* Bi1 Se4 Te1 in #10, 2D slab, 1 layer: rVV10 formation enthalpy 0.1 eV/atom
* Ru5Ni3 in P-6m2, (11-20) surface, 6.6 Å film: HSE06 (remark: doubtful: it includes the strain energy of another functional's geometry) surface energy 3.1 J m⁻²
* Na2PdCl6 in R-3, sheet, 3 layers: rVV10 CBM depth below vacuum 6.4 eV
* Al2 Co3 Nb1 in #123, Ga(Al), 1 in 8: r2SCAN+rVV10 density of states N(E) averaged over approximately EF ± 0.4 eV 0.517 states/eV per atom
* Al3 As6 B2 Ga1 in #156, Sn(As) (site 6 of 6), 1 in 18: r2SCAN unit-cell edge length a 3.821 Å, lattice parameter c 19.03 Å, mean separation between the doped site and its nearest neighbour (NN) 2.216 Å, per-atom volume change ΔV/V0 1.364 %
* Hf2Zr2NbN5 in Imm2: v2-sregTM density of states N(E) averaged over approximately EF ± 0.2 eV 0.364 states/eV per atom
* Au1 Ca2 N1 Pt1 in #123: optB86b-vdW density of states N(E) averaged over approximately EF ± 0.4 eV 0.437 states/eV per atom
* Ca1 Cl1 Fe1 O2 in #12, (100) surface, 14.1 Å film: HSE03 (remark: not the ground state; doubtful: this k-mesh is coarse for a metal) ionisation energy 6.8 eV
* Ni3B in Cmcm, (100) surface, 4.1 Å film: HSE06 calculated band gap 0.0 eV [experimental value: bulk Ni3B (Pnma): band gap 0 eV (a metal, no gap)]
* marcasite-type platinum dibismuthide, (110) surface, 8.6 Å film: HSE06 (remark: doubtful: it includes the strain energy of another functional's geometry) surface energy 0.8 J m⁻²
* Cu1 Ni1 Zr2 in #11, (100) surface, 9.9 Å film: r2SCAN density of states N(E) averaged over approximately EF ± 0.2 eV 0.883 states/eV per atom
* Ni4 Rh1 in #139: HSE12s (remark: doubtful: the run may have ended in a false, metastable or unconverged electronic or spin state) density of states N(E) averaged over approximately EF ± 0.2 eV 0.392 states/eV per atom, degree of spin polarisation around EF -43.43 %, largest on-site spin moment 1.294 μ_B
* C3 Ta2 W1 in #139, (001) surface, 19.8 Å film: HSE06 (remark: doubtful: it includes the strain energy of another functional's geometry) surface energy 1.4 J m⁻²
* Au3 Ga1 Sn1 in #11, (100) surface, 10.9 Å film: GAM work function φ 4.3 eV
* Ca1 Ga2 In2 Ti2 in #44: PBEsol B0 82 GPa
* Ge1 Si2 in #141, (110) surface, 8.3 Å film, hydrogen-capped: WC CBM depth below vacuum 3.6 eV
* Y2TaNbSi2 in P-4m2, neutral Nb interstitial, 24-atom cell, from the pure elements: r2SCAN defect formation energy 4.3 eV
* Ag3AsO4 in P-43n, Zn substituting for Ag, 1 in 12: r2SCAN density of states N(E) averaged over approximately EF ± 0.4 eV 0.052 states/eV per atom
* Co1 Ni4 Sc5 in #123, (110) surface, 8.8 Å film: HSE06 (remark: doubtful: it includes the strain energy of another functional's geometry) surface energy 1.5 J m⁻²
* Co2 Ga1 Y2 in #127: r2SCAN (remark: doubtful: it relaxed to a cell whose proportions differ from the given one's by over 8%) formation enthalpy -0.2 eV/atom
* La1 P1 Rh1 in #109, (110) surface, 7.2 Å film: vdW-DF-cx (remark: doubtful: it includes the strain energy of another functional's geometry) surface energy 1.4 J m⁻²
* As2 Bi1 Sb1 in #6, neutral Bi(Sb), 32-atom cell: HSE06 density of states N(E) averaged over approximately EF ± 0.4 eV 0.100 states/eV per atom
* Cu2 Ga1 Ti3 in #123, (110) surface, 7.9 Å film: LDA (remark: doubtful: it includes the strain energy of another functional's geometry) surface energy 2.0 J m⁻²
* Rb3PtO4 in I4/mmm, neutral O vacancy, 32-atom cell, from the pure elements: HSE06 (remark: doubtful: it includes the strain energy of another functional's geometry) defect formation energy -1.3 eV
* Cd2Zn3STe4 in Cm, neutral H interstitial, 40-atom cell, from the pure elements: PBEsol+D3 (remark: doubtful: it includes the strain energy of another functional's geometry) defect formation energy 0.8 eV
* In5 Sc4 Ti1 in #123, (110) surface, 6.6 Å film: PBEsol surface energy 1.2 J m⁻²
* C5 Hf1 Nb2 Ta2 in #166, neutral V(Hf), 40-atom cell: r2SCAN mean radial displacement of the defect's first coordination shell (positive outward) 0.066 Å, maximum host-atom displacement Δr_max 0.102 Å
* Sc3 Te4 in #65, neutral V(Sc) (site 2 of 2), 28-atom cell: PBEsol density of states N(E) averaged over approximately EF ± 0.4 eV 0.213 states/eV per atom
* copper(II) hexafluorozirconate in #12, (001) surface, 12.4 Å film: SCAN+rVV10 ionisation energy 8.1 eV
* Ga1 In1 Se1 Te1 in #156, 2D slab, 3 layers: r2SCAN+D3(BJ) calculated smallest direct gap 0.394 eV
* Ga5 In1 S4 Se2 in #8, Br(Se) (site 2 of 2), 1 in 6: rVV10 energy of substitution 0.8 eV
* Hf1 Rh1 Sc1 Zn1 in #216, neutral Hf(Zn), 32-atom cell, from the pure elements: r2SCAN defect formation energy 1.9 eV